Q: What does LAK on r²SCAN geometries give for an In atom (bonded to 4 O at 2.04 to 2.12 Å) in low-density amorphous InGaZnO4 (5.24 g/cm³) (defect-free, quenched sample 1) (remark: such values missed their lab check, which had only other elements; a learned potential made the glass)?
A: The ¹¹⁵In NQCC (C_Q) is -223 MHz.